Relaxed structures from a DFT study of these cases:
- an O vacancy with added F near the interface of Al2O3 on Ge(001)
- an O vacancy near the interface of Al2O3 on Ge(001)

They can include metastable forms and reference structures, such as a clean host or a free molecule. Learned potentials proposed many of the starting structures, and made any amorphous part.

A periodic cell (Al52FGe96H4O90, net moment 1 μB), relaxed in r2SCAN:
243
Lattice="11.3521 0 0 0 11.3521 0 0.9681 0.4424 29.8057" pbc="T T T"
O 8.536 8.719 0.09
Ge 5.006 10.558 0.391
Ge 2.077 1.943 0.545
Ge 4.422 4.219 0.488
Ge 7.498 1.403 0.669
Ge 10.588 4.856 0.704
Ge 1.061 6.529 0.811
Ge 7.444 7.42 0.775
Ge 9.884 9.68 0.855
Ge 3.364 0.298 1.897
Ge 5.99 2.917 1.922
Ge 0.302 3.03 1.913
Ge 3.082 5.733 1.942
Ge 5.823 8.778 1.937
Ge 8.837 5.84 2.068
Ge 0.245 8.462 2.083
Ge 8.787 0.043 2.183
Ge 1.762 10.114 3.212
Ge 4.468 7.25 3.311
Ge 10.288 1.547 3.371
Ge 7.347 4.4 3.357
Ge 4.644 1.582 3.495
Ge 1.76 4.309 3.453
Ge 7.323 9.987 3.509
Ge 10.171 7.217 3.601
Ge 0.367 0.129 4.77
Ge 8.809 2.971 4.775
Ge 5.935 5.85 4.767
Ge 3.088 8.677 4.756
Ge 5.99 0.119 4.905
Ge 3.163 2.943 4.896
Ge 0.31 5.742 4.862
Ge 8.763 8.641 4.958
Ge 4.562 4.425 6.24
Ge 10.219 4.356 6.247
Ge 1.697 7.241 6.22
Ge 4.521 10.047 6.232
Ge 10.249 10.101 6.231
Ge 1.735 1.519 6.274
Ge 7.424 1.56 6.258
Ge 7.341 7.196 6.291
Ge 8.844 0.153 7.683
Ge 0.286 2.951 7.668
Ge 5.981 2.99 7.658
Ge 3.129 5.833 7.654
Ge 8.807 5.782 7.668
Ge 0.275 8.646 7.655
Ge 5.935 8.65 7.675
Ge 3.144 11.454 7.686
Ge 4.566 1.548 9.081
Ge 10.239 1.562 9.112
Ge 1.708 4.397 9.072
Ge 7.409 4.375 9.085
Ge 4.53 7.239 9.083
Ge 10.209 7.221 9.092
Ge 1.7 10.052 9.063
Ge 7.385 10.073 9.073
Ge 6.006 0.161 10.528
Ge 3.103 2.942 10.496
Ge 8.806 2.964 10.528
Ge 5.986 5.822 10.452
Ge 11.65 5.814 10.524
Ge 3.094 8.643 10.486
Ge 8.784 8.651 10.515
Ge 11.677 11.491 10.488
Ge 4.567 4.394 11.81
Ge 10.255 4.349 11.932
Ge 7.343 7.219 11.93
Ge 4.503 10.083 11.851
Ge 10.232 10.114 11.864
Ge 1.699 1.522 11.977
Ge 7.433 1.562 12
Ge 1.701 7.267 11.954
Ge 3.181 5.78 13.248
Ge 5.933 3.039 13.311
Ge 8.826 5.791 13.303
Ge 5.857 8.672 13.288
Ge 11.622 8.766 13.336
Ge 11.569 2.869 13.437
Ge 3.143 11.44 13.388
Ge 8.952 11.518 13.402
Ge 1.814 4.312 14.628
Ge 7.347 10.096 14.57
Ge 4.648 1.493 14.736
Ge 4.469 7.217 14.746
Ge 10.189 7.311 14.664
Ge 7.451 4.344 14.752
Ge 1.63 10.164 14.89
Ge 10.133 1.644 15.114
Ge 11.753 5.872 15.801
Ge 6.449 0.476 15.982
Ge 6.267 6.075 16.001
Ge 8.541 8.581 15.996
Ge 3.11 2.803 16.12
Ge 2.748 8.363 16.149
Ge 7.871 2.504 16.396
Ge 0.579 0.471 16.577
O 7.495 7.23 16.645
O 1.464 7.067 16.787
H 11.037 5.173 16.968
O 1.76 1.941 17.096
O 9.042 9.555 17.32
O 6.374 3.184 17.35
O 3.558 9.139 17.446
H 5.95 11.534 17.387
O 3.585 3.569 17.651
O 5.766 5.88 17.724
O 8.695 2.345 18.042
O 11.737 10.991 18.063
O 6.428 9.135 18.151
Al 5.227 4.258 18.418
Al 1.827 3.215 18.597
Al 0.955 6.757 18.558
Al 6.552 7.364 18.601
Al 4.745 9.184 18.687
O 1.721 5.135 18.802
Al 7.046 2.437 18.981
O 11.392 3.108 18.975
Al 8.332 9.396 18.951
O 5.773 1.29 19.134
O 1.294 8.321 19.148
O 10.7 6.207 19.246
O 8.1 7.607 19.41
Al 11.699 9.767 19.376
Al 9.86 2.233 19.553
O 5.023 7.706 19.603
O 6.571 3.964 19.712
O 10.033 9.198 19.721
O 4.35 4.81 19.843
O 4.432 10.433 19.893
Al 11.15 4.625 20.039
O 7.67 10.671 20
Al 5.997 11.33 20.177
O 8.095 1.914 20.341
O 2.456 3.066 20.252
Al 9.767 7.474 20.305
Al 2.707 4.972 20.385
O 10.235 0.696 20.533
O 9.758 3.742 20.701
O 1.348 10.693 20.682
Al 3.093 10.504 21.085
Al 5.625 4.428 21.162
O 1.024 5.105 21.247
O 3.028 6.577 21.241
Al 4.622 7.524 21.34
Al 8.468 11.666 21.351
O 11.184 7.578 21.455
Al 11.583 0.426 21.641
Al 8.411 3.109 21.642
O 5.756 6.132 21.649
Al 1.37 6.804 21.796
Al 2.692 2.394 21.883
O 8.916 6.947 21.858
O 6.288 11.626 21.919
O 3.458 0.677 21.999
O 3.539 9.032 21.999
O 4.521 3.336 22.079
O 6.285 8.478 22.108
O 0.932 1.88 22.3
Al 7.199 6.948 22.274
O 7.227 4.16 22.351
O 8.803 1.645 22.574
O 8.476 10.328 22.66
Al 4.949 0.661 23.026
Al 10.389 7.12 23.051
Al 6.786 9.809 23.15
O 11.264 10.865 23.142
O 2.516 3.233 23.49
O 1.043 7.056 23.455
Al 4.229 3.492 23.842
Al 3.892 9.126 23.751
O 5.163 10.422 23.813
O 7.38 6.389 23.938
Al 9.75 10.214 23.952
Al 0.841 2.659 24.052
Al 7.099 4.569 24.125
O 10.017 8.453 24.162
O 4.805 1.85 24.312
Al 8.846 1.8 24.292
O 10.427 5.756 24.265
O 10.274 2.837 24.426
O 4.472 7.662 24.374
O 5.291 4.756 24.548
Al 1.051 10.876 24.541
O 7.359 2.719 24.597
O 2.62 10.028 24.641
Al 0.994 5.89 24.724
F 2.797 5.709 24.834
O 7.144 9.084 24.84
O 1.316 1.198 25.036
O 9.029 11.527 24.992
O 12.141 4.169 25.191
Al 10.007 4.401 25.376
Al 4.718 6.303 25.419
Al 7.632 7.396 25.353
O 11.263 10.024 25.589
O 8.182 4.675 25.679
Al 10.75 8.179 25.904
Al 5.194 1.462 26.044
O 12.071 6.934 26.166
O 6.585 11.698 26.172
Al 7.328 3.223 26.348
Al 6.437 9.938 26.279
O 6.311 6.88 26.442
O 9.051 7.592 26.376
Al 3.262 10.124 26.374
O 3.741 0.561 26.456
O 2.799 3.075 26.642
Al 2.138 1.418 26.71
Al 8.409 11.645 26.732
O 5.677 2.954 26.854
O 8.508 2.103 26.955
Al 0.923 3.81 26.957
O 3.959 5.906 27.012
O 2.805 8.468 26.962
O 4.899 9.599 27
O 10.455 4.006 27.075
O 1.72 10.942 27.235
Al 2.185 6.788 27.288
O 7.926 9.936 27.33
Al 11.281 10.518 27.408
O 11.973 2.131 27.489
Al 3.514 4.304 27.63
O 10.712 8.857 27.641
O 10.013 11.706 27.566
Al 10.165 2.242 27.752
O 1.814 5.043 27.868
Al 8.981 8.608 27.88
Al 6.337 6.79 28.23
Al 3.901 8.595 28.445
H 5.535 10.552 28.828
O 6.316 5.176 28.932
O 7.983 7.443 28.865
O 2.62 1.337 29.037
O 2.504 7.353 28.992
Al 2.148 11.018 28.994
H 10.981 5.012 29.134
O 5.255 7.768 29.122
O 11.784 10.749 29.303
O 9.658 2.553 29.447
O 3.989 3.73 29.401
O 3.316 9.907 29.478
O 7.325 0.727 29.682

A periodic cell (Al52FGe96H4O90, net moment 1 μB), relaxed in r2SCAN:
243
Lattice="11.3521 0 0 0 11.3521 0 0.9681 0.4424 29.8057" pbc="T T T"
O 8.54 8.748 0.108
Ge 5.002 10.573 0.394
Ge 2.076 1.956 0.521
Ge 4.397 4.248 0.478
Ge 7.487 1.419 0.684
Ge 10.605 4.878 0.696
Ge 1.101 6.53 0.797
Ge 7.474 7.439 0.801
Ge 9.888 9.702 0.88
Ge 3.363 0.319 1.893
Ge 5.982 2.946 1.914
Ge 0.302 3.038 1.901
Ge 5.822 8.786 1.934
Ge 3.081 5.736 1.986
Ge 8.863 5.853 2.081
Ge 0.268 8.471 2.065
Ge 8.782 0.062 2.198
Ge 1.769 10.127 3.209
Ge 4.477 7.262 3.326
Ge 10.292 1.562 3.376
Ge 7.355 4.416 3.356
Ge 4.645 1.601 3.491
Ge 1.755 4.299 3.466
Ge 7.322 9.994 3.514
Ge 10.2 7.233 3.602
Ge 0.371 0.138 4.771
Ge 8.811 2.984 4.779
Ge 5.946 5.861 4.774
Ge 3.092 8.692 4.761
Ge 5.99 0.133 4.905
Ge 3.167 2.945 4.907
Ge 0.318 5.749 4.872
Ge 8.775 8.65 4.956
Ge 4.567 4.434 6.244
Ge 1.706 7.249 6.227
Ge 4.524 10.061 6.237
Ge 10.254 10.112 6.236
Ge 1.737 1.523 6.282
Ge 7.426 1.569 6.261
Ge 10.22 4.366 6.254
Ge 7.353 7.207 6.294
Ge 8.845 0.161 7.688
Ge 0.288 2.958 7.673
Ge 5.984 2.997 7.663
Ge 3.136 5.84 7.661
Ge 8.809 5.79 7.676
Ge 0.279 8.653 7.66
Ge 5.94 8.66 7.677
Ge 3.145 11.46 7.695
Ge 4.568 1.554 9.088
Ge 10.241 1.569 9.117
Ge 1.712 4.403 9.076
Ge 7.41 4.382 9.092
Ge 4.538 7.247 9.089
Ge 10.211 7.229 9.097
Ge 1.703 10.057 9.073
Ge 7.386 10.079 9.079
Ge 6.005 0.165 10.534
Ge 3.103 2.946 10.502
Ge 8.807 2.971 10.534
Ge 5.989 5.828 10.463
Ge 11.65 5.818 10.527
Ge 3.098 8.646 10.495
Ge 8.783 8.655 10.522
Ge 11.676 11.495 10.495
Ge 4.565 4.4 11.817
Ge 10.257 4.354 11.94
Ge 7.349 7.221 11.945
Ge 4.508 10.081 11.863
Ge 10.227 10.119 11.871
Ge 1.698 1.526 11.983
Ge 7.433 1.567 12
Ge 1.695 7.271 11.957
Ge 5.935 3.041 13.312
Ge 3.168 5.781 13.251
Ge 8.836 5.793 13.322
Ge 5.863 8.672 13.305
Ge 11.612 8.765 13.342
Ge 11.566 2.872 13.445
Ge 3.137 11.437 13.39
Ge 8.946 11.525 13.406
Ge 1.803 4.318 14.639
Ge 7.354 10.1 14.587
Ge 4.648 1.488 14.726
Ge 4.457 7.213 14.746
Ge 10.194 7.315 14.693
Ge 7.46 4.333 14.759
Ge 1.623 10.156 14.893
Ge 10.129 1.642 15.119
Ge 11.762 5.88 15.838
Ge 6.428 0.465 15.994
Ge 6.257 6.065 15.979
Ge 8.554 8.604 16.025
Ge 3.111 2.796 16.102
Ge 2.746 8.364 16.157
Ge 7.86 2.479 16.401
Ge 0.564 0.453 16.579
O 7.435 7.277 16.618
O 1.491 7.058 16.827
H 11.025 5.179 16.988
O 1.761 1.915 17.075
O 6.353 3.123 17.367
O 3.555 9.185 17.428
O 9.079 9.567 17.353
H 5.94 11.572 17.418
O 3.592 3.544 17.634
O 5.794 5.843 17.705
O 8.675 2.302 18.049
O 11.71 11.006 18.084
O 6.435 9.176 18.175
Al 5.232 4.233 18.403
Al 6.577 7.379 18.537
Al 1.814 3.142 18.575
Al 1.006 6.754 18.614
Al 4.746 9.193 18.668
O 1.689 5.068 18.764
Al 7.018 2.374 18.994
O 11.38 3.051 18.962
Al 8.372 9.375 18.984
O 5.781 1.194 19.174
O 1.278 8.343 19.166
O 10.755 6.207 19.311
O 8.16 7.584 19.269
Al 11.695 9.782 19.398
Al 9.843 2.208 19.537
O 5.002 7.668 19.513
O 6.56 3.915 19.722
O 4.344 4.789 19.821
O 10.069 9.151 19.828
O 4.423 10.373 19.939
Al 11.151 4.571 20.018
O 7.71 10.646 20.044
O 2.493 2.979 20.205
Al 6.013 11.241 20.233
Al 2.68 4.908 20.314
Al 9.754 7.418 20.341
O 8.083 1.871 20.35
O 10.257 0.694 20.541
O 9.72 3.735 20.656
O 1.338 10.694 20.708
O 2.858 6.588 21.002
Al 5.605 4.432 21.146
Al 3.073 10.458 21.114
O 1.038 4.896 21.239
Al 4.455 7.477 21.197
Al 8.546 11.652 21.354
Al 8.377 3.11 21.611
Al 11.602 0.453 21.667
O 5.611 6.141 21.672
O 8.643 7.017 21.697
O 11.033 7.225 21.782
Al 2.722 2.389 21.88
Al 1.303 6.541 21.921
O 3.43 0.639 22.025
O 6.245 8.572 22.005
O 3.474 8.954 22.019
O 6.235 11.519 22
O 4.548 3.296 22.051
O 0.96 1.904 22.332
O 7.22 4.191 22.34
Al 6.989 7.011 22.385
O 8.828 1.672 22.567
O 8.484 10.345 22.665
Al 4.877 0.571 23.087
Al 9.769 6.952 23.117
Al 6.736 9.871 23.084
O 11.226 10.909 23.162
O 2.593 3.23 23.512
O 1.793 6.524 23.528
Al 4.323 3.463 23.815
Al 3.723 9.075 23.797
O 7.985 6.361 23.878
O 5.067 10.329 23.865
F 5.902 7.131 24.005
Al 9.726 10.201 23.966
Al 0.907 2.714 24.075
Al 7.173 4.557 24.123
O 10.001 8.417 24.149
O 4.841 1.818 24.32
Al 8.893 1.816 24.284
O 10.447 5.727 24.28
O 10.299 2.893 24.456
O 5.347 4.77 24.522
O 7.406 2.743 24.587
O 2.525 10.119 24.636
Al 0.982 10.958 24.575
Al 0.822 5.893 24.723
O 7.185 9.153 24.817
O 3.829 7.763 24.853
O 9.03 11.554 25.001
O 1.278 1.261 25.09
O 0.918 4.211 25.225
Al 7.652 7.447 25.304
Al 9.937 4.397 25.434
Al 4.867 6.474 25.372
O 11.194 10.051 25.59
O 8.147 4.683 25.742
Al 10.734 8.226 25.903
Al 5.167 1.451 26.068
O 12.084 6.996 26.112
O 6.574 11.711 26.188
Al 6.418 9.948 26.27
Al 3.229 10.121 26.349
Al 7.302 3.209 26.355
O 9.05 7.619 26.378
O 3.715 0.56 26.468
O 6.36 6.933 26.459
O 2.786 3.077 26.703
O 3.839 5.888 26.749
Al 8.399 11.657 26.736
Al 2.119 1.432 26.773
O 5.655 2.951 26.846
O 8.504 2.121 26.97
Al 0.934 3.834 26.991
O 4.872 9.597 26.991
O 10.464 4.041 27.086
O 2.668 8.606 27.137
Al 2.216 6.856 27.245
O 1.676 10.99 27.245
O 7.912 9.943 27.336
Al 11.264 10.537 27.435
O 11.956 2.17 27.552
Al 3.501 4.359 27.599
O 9.995 11.723 27.591
O 10.714 8.869 27.655
Al 10.155 2.257 27.781
O 1.806 5.102 27.867
Al 8.983 8.626 27.888
Al 6.399 6.847 28.253
Al 3.917 8.65 28.486
H 5.531 10.583 28.825
O 6.231 5.216 28.883
O 8.037 7.432 28.889
O 2.634 1.33 29.022
O 2.694 7.237 29.004
Al 2.145 11.01 28.999
H 10.973 5.031 29.139
O 5.327 7.86 29.105
O 11.779 10.766 29.321
O 3.973 3.765 29.387
O 9.639 2.588 29.464
O 3.306 9.919 29.564
O 7.324 0.741 29.688

A periodic cell (Al52FGe96H4O90, charge -1), relaxed in r2SCAN:
243
Lattice="11.3521 0 0 0 11.3521 0 0.9681 0.4424 29.8057" pbc="T T T"
O 8.532 8.719 0.082
Ge 5.009 10.559 0.405
Ge 4.419 4.222 0.497
Ge 2.073 1.943 0.552
Ge 7.493 1.405 0.677
Ge 10.591 4.863 0.725
Ge 1.065 6.533 0.823
Ge 7.443 7.422 0.78
Ge 9.881 9.68 0.86
Ge 3.364 0.302 1.902
Ge 5.987 2.917 1.919
Ge 0.301 3.029 1.923
Ge 3.081 5.733 1.946
Ge 5.826 8.778 1.947
Ge 8.833 5.845 2.078
Ge 0.236 8.461 2.085
Ge 8.784 0.045 2.178
Ge 1.757 10.113 3.22
Ge 4.467 7.25 3.322
Ge 10.284 1.544 3.381
Ge 7.343 4.4 3.364
Ge 4.645 1.583 3.504
Ge 1.762 4.306 3.463
Ge 7.329 9.987 3.518
Ge 10.172 7.216 3.614
Ge 0.364 0.13 4.774
Ge 8.804 2.969 4.777
Ge 5.934 5.849 4.771
Ge 3.086 8.677 4.759
Ge 5.991 0.117 4.904
Ge 3.164 2.939 4.899
Ge 0.31 5.742 4.864
Ge 8.762 8.64 4.962
Ge 4.56 4.425 6.249
Ge 1.695 7.241 6.23
Ge 4.521 10.048 6.239
Ge 10.248 10.1 6.241
Ge 1.735 1.517 6.283
Ge 7.42 1.559 6.267
Ge 10.217 4.354 6.251
Ge 7.34 7.196 6.3
Ge 8.843 0.153 7.684
Ge 0.281 2.949 7.668
Ge 5.978 2.988 7.66
Ge 3.128 5.832 7.656
Ge 8.806 5.78 7.669
Ge 0.272 8.644 7.659
Ge 5.934 8.65 7.677
Ge 3.143 11.452 7.688
Ge 4.563 1.548 9.091
Ge 10.238 1.56 9.119
Ge 1.703 4.396 9.078
Ge 7.408 4.373 9.09
Ge 4.529 7.239 9.089
Ge 10.206 7.219 9.1
Ge 1.697 10.051 9.07
Ge 7.384 10.074 9.08
Ge 5.984 5.822 10.449
Ge 6.009 0.164 10.53
Ge 3.092 2.937 10.497
Ge 8.804 2.963 10.528
Ge 11.647 5.812 10.528
Ge 3.092 8.642 10.485
Ge 8.781 8.647 10.517
Ge 11.674 11.488 10.489
Ge 4.561 4.392 11.807
Ge 10.249 4.347 11.941
Ge 7.341 7.214 11.936
Ge 4.502 10.084 11.852
Ge 10.225 10.114 11.87
Ge 1.687 1.522 11.99
Ge 7.434 1.564 12.009
Ge 1.697 7.271 11.961
Ge 3.179 5.78 13.241
Ge 5.927 3.043 13.302
Ge 8.817 5.783 13.306
Ge 5.855 8.671 13.28
Ge 11.621 8.769 13.336
Ge 11.556 2.863 13.445
Ge 3.141 11.438 13.381
Ge 8.953 11.519 13.405
Ge 1.81 4.312 14.623
Ge 7.341 10.097 14.569
Ge 4.645 1.497 14.728
Ge 4.466 7.217 14.746
Ge 10.182 7.31 14.661
Ge 7.437 4.339 14.764
Ge 1.631 10.171 14.901
Ge 10.119 1.643 15.146
Ge 11.752 5.875 15.794
Ge 6.456 0.496 15.969
Ge 6.254 6.074 15.991
Ge 8.534 8.579 15.991
Ge 3.107 2.802 16.113
Ge 2.756 8.37 16.134
Ge 7.911 2.501 16.373
Ge 0.57 0.463 16.562
O 7.481 7.232 16.656
O 1.464 7.071 16.783
H 11.04 5.176 16.965
O 1.761 1.94 17.094
O 9.047 9.547 17.318
O 6.378 3.178 17.357
O 3.565 9.132 17.445
H 5.955 11.523 17.364
O 3.584 3.567 17.648
O 5.759 5.877 17.719
O 8.703 2.349 18.045
O 11.74 10.988 18.06
O 6.438 9.145 18.157
Al 5.236 4.251 18.41
Al 0.957 6.758 18.546
Al 1.834 3.207 18.586
Al 6.563 7.363 18.576
Al 4.753 9.184 18.681
O 1.72 5.133 18.8
Al 8.332 9.396 18.944
Al 7.049 2.438 18.97
O 11.399 3.106 18.974
O 5.771 1.301 19.161
O 10.703 6.208 19.243
O 1.294 8.315 19.155
O 8.104 7.606 19.406
Al 11.702 9.766 19.364
Al 9.863 2.236 19.543
O 5.034 7.704 19.594
O 6.585 3.967 19.716
O 10.036 9.199 19.721
O 4.356 4.803 19.838
O 4.439 10.428 19.894
Al 11.158 4.624 20.03
O 7.678 10.673 20.001
O 2.459 3.063 20.247
Al 6.003 11.327 20.181
O 8.099 1.91 20.337
Al 9.768 7.474 20.3
Al 2.711 4.971 20.374
O 10.244 0.699 20.532
O 9.763 3.744 20.696
O 1.353 10.691 20.679
Al 3.097 10.501 21.08
Al 5.629 4.429 21.155
O 1.029 5.101 21.244
O 3.032 6.578 21.231
Al 4.626 7.524 21.328
Al 8.492 11.667 21.34
O 11.184 7.574 21.453
Al 11.593 0.425 21.638
Al 8.411 3.111 21.631
O 5.755 6.133 21.651
Al 1.372 6.802 21.787
Al 2.697 2.396 21.878
O 8.916 6.951 21.856
O 6.283 11.595 21.934
O 3.459 0.676 21.997
O 3.541 9.031 21.999
O 4.526 3.337 22.078
O 6.285 8.482 22.104
O 0.938 1.88 22.299
O 7.233 4.163 22.349
Al 7.199 6.953 22.271
O 8.805 1.647 22.569
O 8.487 10.329 22.652
Al 4.941 0.653 23.032
Al 10.39 7.119 23.046
Al 6.784 9.827 23.132
O 11.27 10.868 23.142
O 1.051 7.053 23.448
O 2.521 3.233 23.489
Al 4.234 3.492 23.84
Al 3.89 9.121 23.753
O 5.156 10.417 23.823
O 7.38 6.393 23.936
Al 9.754 10.214 23.948
Al 0.845 2.659 24.051
Al 7.102 4.571 24.121
O 10.023 8.453 24.158
O 4.805 1.849 24.311
Al 8.849 1.801 24.286
O 10.43 5.756 24.258
O 10.278 2.836 24.419
O 4.468 7.657 24.378
O 5.294 4.756 24.548
Al 1.052 10.88 24.546
O 7.36 2.72 24.589
O 2.618 10.027 24.642
Al 0.999 5.891 24.72
F 2.8 5.702 24.83
O 7.146 9.089 24.829
O 1.32 1.202 25.039
O 9.031 11.527 24.986
O 12.142 4.17 25.188
Al 7.629 7.403 25.35
Al 10.009 4.401 25.37
Al 4.718 6.301 25.424
O 11.261 10.027 25.589
O 8.185 4.675 25.671
Al 10.747 8.182 25.902
Al 5.196 1.461 26.044
O 12.07 6.938 26.159
O 6.587 11.697 26.165
Al 7.332 3.221 26.34
Al 6.436 9.938 26.271
O 6.31 6.878 26.441
O 9.049 7.596 26.373
Al 3.261 10.127 26.376
O 3.741 0.565 26.457
Al 2.138 1.422 26.721
O 2.796 3.082 26.652
Al 8.41 11.642 26.727
O 5.686 2.948 26.849
O 8.514 2.101 26.94
Al 0.917 3.813 26.957
O 3.951 5.909 27.013
O 2.798 8.473 26.963
O 4.898 9.598 26.988
O 10.451 4.007 27.069
O 1.719 10.947 27.235
Al 2.176 6.796 27.294
O 7.926 9.934 27.322
Al 11.282 10.517 27.413
O 11.968 2.134 27.489
Al 3.497 4.315 27.646
O 10.712 8.855 27.638
O 10.012 11.705 27.563
Al 10.16 2.242 27.754
O 1.8 5.051 27.866
Al 8.981 8.609 27.887
Al 6.337 6.79 28.232
Al 3.894 8.594 28.447
H 5.539 10.543 28.846
O 6.307 5.177 28.933
O 7.981 7.441 28.866
O 2.615 1.341 29.036
O 2.5 7.355 28.995
Al 2.144 11.021 28.997
O 5.253 7.772 29.115
H 10.989 5.022 29.154
O 11.781 10.745 29.3
O 9.647 2.553 29.441
O 3.978 3.739 29.404
O 3.314 9.91 29.471
O 7.322 0.729 29.68
